We ran transition-state theory on optB88-vdW//r2SCAN+rVV10 on tricarbonyl(2,3-dimethylbutadiene)ruthenium adsorbed on hydroxylated monoclinic HfO2(-111), with 2.3 terminal OH and 2.3 bridging OH per nm² (1.31 nm² cell) (remark: not checked against measurements) and found that its Arrhenius activation energy of molecular desorption at 250 °C is 0.97 eV, its 150 °C rate constant for desorption as the intact molecule, as log10(k/s⁻¹) is 7.3, its 250 °C rate constant for desorption as the intact molecule, as log10(k/s⁻¹) is 9.5, its 350 °C rate constant for desorption as the intact molecule, as log10(k/s⁻¹) is 11.0 and its 450 °C rate constant for desorption as the intact molecule, as log10(k/s⁻¹) is 12.1. We ran transition-state theory on rev-vdW-DF2//r2SCAN+rVV10 on bis(ethylcyclopentadienyl)ruthenium adsorbed on a full inhibitor layer of octylphosphonic acid (bound by OctPO3H2 + OH* → PC8H18O3* + H2O; 4.1 per nm²), less one molecule per cell, on amorphous SiO2 with 4.1 OH per nm² (1.45 nm² cell) (remark: not checked against measurements; one patch of a glass that a learned potential made; the reference layer relaxed to a lower form; the slab has a lower form; with estimated vibrations) and found that its Arrhenius activation energy of molecular desorption at 250 °C is 0.58 eV, its 150 °C rate constant for desorption as the intact molecule, as log10(k/s⁻¹) is 11.3 and its 250 °C rate constant for desorption as the intact molecule, as log10(k/s⁻¹) is 12.7.